Calculated properties

Q³ α-cristobalite SiO2(101) surface (4.9 SiOH nm⁻²), band of the Si-O stretch of OH bonded to Si (mixed with the bend of OH bonded to Si; motion of the slab's own bonds; 5 modes per cell) at the reacting site before the step O-H* + Si(nPr)Cl3 → O-Si(nPr)Cl2* + HCl, cell area 1.6 nm²
functional: rev-vdW-DF2
remark: not checked against measurements
infrared intensity I_⊥ (per cell, field perpendicular to the surface plane): 320 km/mol